Computed values

Calculations on BeLa2Sb2Te (P-6m2) with r²SCAN yield a volume per atom of 39 Å3/atom.
With MACE-MPA-0 (machine-learned potential), we obtain for Nb3Co3Cu2Al4 (C222) a volume per atom of 14 Å3/atom.
With GFN1-xTB (tight binding), we obtain for Ni2CoWSi8 (P4mm, No. 99) (remark: doubtful: it relaxed to a cell whose proportions differ from the given one's by over 8%) a volume per atom of 16 Å3/atom.
Calculations on TiZr3N2 (Pm, No. 6) (biaxial ε∥ = -1.2%, (010) plane) with GGA-PBEsol yield a volume per atom of 15 Å3/atom.
With PBE+D4, we obtain for Ga2AlAs3 (Imm2) (+2% uniaxial strain along [010]) a volume per atom of 23 Å3/atom.
With PET-MAD-S 1.6 (machine-learned potential), we obtain for IrNi3GeSi3 (R3) (at 4.5 GPa) a volume per atom of 12 Å3/atom.
Calculations on WTe2 (Pmn21, No. 31) (uniaxial [010] strain of -1%) with PBE+D3(BJ) yield a volume per atom of 25 Å3/atom.
With r²SCAN, we obtain for ZrCdCSe (P3m1, No. 156) (uniaxial [0001] strain of +1%) a volume per atom of 23 Å3/atom.
With GGA-PBEsol, we obtain for Pb3Zn (P63/mmc, No. 194) a volume per atom of 27 Å3/atom.
Calculations on Tl3BiV2O8 (P-3m1) with PBE+U yield a volume per atom of 18 Å3/atom.
With SevenNet-0 (machine-learned potential), we obtain for W3MoGeSi7 (Imm2) a volume per atom of 14 Å3/atom.
Calculations on ZnSiN2 (R3m) with PET-OMat-S (machine-learned potential) yield a volume per atom of 11 Å3/atom.